First-principles data

[r²SCAN+rVV10] RbPbSnH (P3m1): D_calc = 5.62 g/cc, atomization energy per atom = 2.63 eV per atom
[r2SCAN meta-GGA] Li2CuGe (F-43m): D_calc = 4.83 g/cc, energy above the lowest-energy combination of other phases = -24 meV atom⁻¹, atomization energy per atom = 3.06 eV per atom, DOS(E_F) = 0.25 per eV per atom
[r2SCAN meta-GGA] MnIrS₄ (P2₁/c): D_calc = 7.32 g/cc, energy above the lowest-energy combination of other phases = 109 meV atom⁻¹, atomization energy per atom = 4.24 eV per atom, DOS(E_F) = 0.09 per eV per atom
[r2SCAN meta-GGA] AlRhV₂O₈ (Cm): D_calc = 4.43 g/cc, atomization energy per atom = 5.74 eV per atom
[r²SCAN+rVV10] RbAuC₄ (P6/mmm): D_calc = 5.21 g/cc, energy above the lowest-energy combination of other phases = -2 meV atom⁻¹, atomization energy per atom = 6.02 eV per atom, DOS(E_F) = 0.20 per eV per atom
[r2SCAN meta-GGA] NaW₂N₂F₇ (Cm): D_calc = 5.23 g/cc, energy above the lowest-energy combination of other phases = 81 meV atom⁻¹, atomization energy per atom = 4.97 eV per atom
[r²SCAN+rVV10] SCl4 (P-1): D_calc = 2.35 g/cc, energy above the lowest-energy combination of other phases = 59 meV atom⁻¹, atomization energy per atom = 1.95 eV per atom
[r2SCAN meta-GGA] Ag7BiO8 (Fm-3m): D_calc = 8.67 g/cc, energy above the lowest-energy combination of other phases = 87 meV atom⁻¹, atomization energy per atom = 3.07 eV per atom, DOS(E_F) = 0.56 per eV per atom
[r²SCAN+rVV10] CaTe3 (Im-3m): D_calc = 5.40 g/cc, energy above the lowest-energy combination of other phases = 109 meV atom⁻¹, atomization energy per atom = 3.29 eV per atom, DOS(E_F) = 0.31 per eV per atom
[r2SCAN meta-GGA] HgGa2Te4 (P-42c): D_calc = 6.14 g/cc, atomization energy per atom = 2.53 eV per atom [experimental value: HgGa2Te4 (defect chalcopyrite or defect stannite): density 6.42 g/cm³ (298 K)]
[r2SCAN meta-GGA] K4LiNb3O10 (P63mc): D_calc = 3.45 g/cc, energy above the lowest-energy combination of other phases = 40 meV atom⁻¹, atomization energy per atom = 5.53 eV per atom
[r2SCAN meta-GGA] VCoB3 (Cmcm): D_calc = 6.14 g/cc, energy above the lowest-energy combination of other phases = -4 meV atom⁻¹, atomization energy per atom = 6.19 eV per atom, DOS(E_F) = 0.34 per eV per atom
[r²SCAN+rVV10] NaBeAs₂ (P4/nmm): D_calc = 4.01 g/cc, energy above the lowest-energy combination of other phases = 90 meV atom⁻¹, atomization energy per atom = 3.11 eV per atom, DOS(E_F) = 0.21 per eV per atom
[r2SCAN meta-GGA] Rb₃LuF₆ (P2₁/c): D_calc = 4.63 g/cc, atomization energy per atom = 4.73 eV per atom
[r2SCAN meta-GGA] Sc2Rh5GeB2 (P4/mbm): D_calc = 8.83 g/cc, energy above the lowest-energy combination of other phases = -93 meV atom⁻¹, atomization energy per atom = 6.07 eV per atom, DOS(E_F) = 0.19 per eV per atom
[r²SCAN+D4] Cd(IO₃)₂ (P2₁2₁2₁): D_calc = 5.46 g/cc, energy above the lowest-energy combination of other phases = -79 meV atom⁻¹ [experimental value: Cd(IO3)2 (phase not stated): density 6.48 g/cm³ (298 K)]